First-principles data

- Ir substituting for one Si atom in the outermost layer of the Mo/Si-terminated tetragonal MoSi$_2$(110) surface: rev-vdW-DF2 height of Ir above the clean surface's top atoms 0.21 Å, displacement of Ir from the lattice site 0.22 Å, distance from Ir to the nearest Mo 2.60 Å, distance from Ir to the nearest Si 2.60 Å, Bader charge of Ir -0.78 e, largest displacement of a host atom 0.06 Å